At the LAK level, rhombohedral Ir$_4$Zr$_3$ in R-3 shows an average DOS within approximately ±0.4 eV of the Fermi level of 0.554 states/eV per atom.